We ran DFT (PBEsol) on Ti2Ru (P4/mmm) and found that its volume is 15 Å³/atom.